Simulation summary

crystal & case & method & remark & scissile Rh–F bond distance [Å] & Mayer bond order for the rhodium–fluorine bond that undergoes cleavage in the reaction & scissile H–N bond distance [Å] & Mayer bond order for the hydrogen–nitrogen bond that undergoes cleavage in the reaction & Rh-N bond distance (bond that forms during the reaction) [Å] & Mayer bond index of the Rh-N bond that the reaction creates \\
\hline
entrance-channel complex of the gas-phase Rh(NH$_2$)$_3$F$_3$ + NH$_3$ → Rh(NH$_2$)$_4$F$_2$ + HF protolysis & doublet & ωB97X-D3(BJ) & spin-contaminated & 1.96 & 0.63 & 1.02 & 0.98 & 3.62 & 0.00 \\